Calculated properties

According to DFT-PBEsol, Na3TaSeTe3 (R3m) has a crystallographic density D$_{x}$ of 4.995 g/cm^3, a ⟨d$_{NN}$⟩ of 2.716 angstrom, a length of lattice vector a of 11.29 angstrom, a cell parameter along the c axis of 6.436 angstrom and a mean bond length between the Na site and its 5 nearest neighbours of 3.232 angstrom.

According to DFT (r2SCAN), tetragonal SrMnHgGa$_{2}$ (P4/mmm) has a crystallographic density D$_{x}$ of 6.939 g/cm^3, a ⟨d$_{NN}$⟩ of 2.607 angstrom, a length of lattice vector a of 4.741 angstrom, a cell parameter along the c axis of 5.138 angstrom and a mean bond length between the Mn site and its 6 nearest neighbours of 2.437 angstrom.

At the DFT (r2SCAN) level, orthorhombic Ta$_{2}$Pt$_{3}$ (Cmcm) shows a crystallographic density D$_{x}$ of 19.33 g/cm^3, a ⟨d$_{NN}$⟩ of 2.724 angstrom, a length of lattice vector a of 14.22 angstrom, a b of 4.893 angstrom, a cell parameter along the c axis of 4.678 angstrom and a mean bond length between the Ta site and its 12 nearest neighbours of 2.864 angstrom.

At the DFT (r2SCAN) level, tetragonal CaFePdGe$_{2}$ (I$\bar{4}$m2) (remark: not the ground state) shows a crystallographic density D$_{x}$ of 6.357 g/cm^3, a ⟨d$_{NN}$⟩ of 2.628 angstrom, a length of lattice vector a of 4.179 angstrom, a cell parameter along the c axis of 10.40 angstrom and a mean bond length between the Fe site and its 4 nearest neighbours of 2.482 angstrom.

According to r2SCAN+rVV10, NbV2S5Se (P3m1) has a crystallographic density D$_{x}$ of 4.297 g/cm^3, a ⟨d$_{NN}$⟩ of 2.415 angstrom, a length of lattice vector a of 3.328 angstrom, a cell parameter along the c axis of 17.49 angstrom and a mean bond length between the V site and its 6 nearest neighbours of 2.373 angstrom.

At the DFT (r2SCAN) level, rhombohedral CuAlTe$_{2}$ (R3m) shows a crystallographic density D$_{x}$ of 5.213 g/cm^3, a ⟨d$_{NN}$⟩ of 2.569 angstrom, a length of lattice vector a of 4.282 angstrom, a cell parameter along the c axis of 20.80 angstrom and a mean bond length between the Te site and its 4 nearest neighbours of 2.626 angstrom. In experiments on CuAlTe2 (chalcopyrite, I-42d), the density is 5.5 g/cm³.

At the DFT (r2SCAN) level, cubic Nb$_{6}$NiPt (Pm$\bar{3}$) shows a crystallographic density D$_{x}$ of 10.01 g/cm^3, a ⟨d$_{NN}$⟩ of 2.624 angstrom, a length of lattice vector a of 5.125 angstrom and a mean bond length between the Pt site and its 12 nearest neighbours of 2.869 angstrom.

According to r2SCAN+rVV10, monoclinic PbS$_{2}$ (P2$_{1}$/c) has a crystallographic density D$_{x}$ of 5.873 g/cm^3, a ⟨d$_{NN}$⟩ of 2.394 angstrom, a length of lattice vector a of 7.263 angstrom, a b of 19.45 angstrom, a cell parameter along the c axis of 9.010 angstrom and an angle β between the conventional lattice vectors a and c of 105.4 °.

At the DFT (r2SCAN) level, monoclinic Lu$_{3}$GeS$_{2}$ (C2/c) shows a crystallographic density D$_{x}$ of 8.714 g/cm^3, a ⟨d$_{NN}$⟩ of 2.749 angstrom, a length of lattice vector a of 6.762 angstrom, a b of 11.69 angstrom, a cell parameter along the c axis of 6.767 angstrom and an angle β between the conventional lattice vectors a and c of 109.5 °.

At the DFT-PBEsol level, tetragonal Hf$_{2}$Ir$_{2}$Co$_{2}$GaAl (P$\bar{4}$m2) shows a crystallographic density D$_{x}$ of 13.71 g/cm^3, a ⟨d$_{NN}$⟩ of 2.654 angstrom, a length of lattice vector a of 4.337 angstrom, a cell parameter along the c axis of 6.155 angstrom and a mean bond length between the Ga site and its 8 nearest neighbours of 2.665 angstrom.

According to DFT-PBEsol, cubic MnHg$_{3}$Se$_{4}$ (P$\bar{4}$3m) (spins alternating (001) planes) has a crystallographic density D$_{x}$ of 7.339 g/cm^3 and a ⟨d$_{NN}$⟩ of 2.547 angstrom.

At the DFT (r2SCAN) level, hexagonal MoAl$_{2}$ (P6$_{4}$22) shows a crystallographic density D$_{x}$ of 5.459 g/cm^3, a ⟨d$_{NN}$⟩ of 2.650 angstrom, a length of lattice vector a of 4.822 angstrom, a cell parameter along the c axis of 6.793 angstrom and a mean bond length between the Mo site and its 10 nearest neighbours of 2.731 angstrom.

At the DFT (r2SCAN) level, tetragonal HfMn$_{2}$AsP (I4mm) shows a crystallographic density D$_{x}$ of 9.514 g/cm^3 and a ⟨d$_{NN}$⟩ of 2.342 angstrom.

According to DFT (r2SCAN), cubic CdCu$_{4}$In (F$\bar{4}$3m) has a crystallographic density D$_{x}$ of 9.173 g/cm^3, a ⟨d$_{NN}$⟩ of 2.630 angstrom, a length of lattice vector a of 7.038 angstrom and a mean bond length between the Cd site and its 16 nearest neighbours of 2.950 angstrom.

At the DFT (r2SCAN) level, tetragonal NbPbAs (P4/nmm) shows a crystallographic density D$_{x}$ of 9.710 g/cm^3, a ⟨d$_{NN}$⟩ of 2.720 angstrom, a length of lattice vector a of 3.953 angstrom, a cell parameter along the c axis of 8.207 angstrom and a mean bond length between the Pb site and its 8 nearest neighbours of 2.930 angstrom.

At the DFT (r2SCAN) level, tetragonal BaCuAsF (P4/nmm) shows a crystallographic density D$_{x}$ of 5.997 g/cm^3, a ⟨d$_{NN}$⟩ of 2.542 angstrom, a length of lattice vector a of 4.252 angstrom, a cell parameter along the c axis of 9.028 angstrom and a mean bond length between the Ba site and its 4 nearest neighbours of 2.636 angstrom.